At the HSE06 hybrid DFT level, a near-interface V_O–S defect in the a-Al2O3/β-Ga2O3(-201) stack (d_int = 1.1 Å (in a-Al2O3, from interface #1)) (remark: one site in one model; a metastable level; the glass itself may hold the carrier; includes a wider rearrangement of the stack; this method missed its lab check) shows a (+3/+2) CTL referenced to the VBM of β-Ga2O3 of 0.96 eV.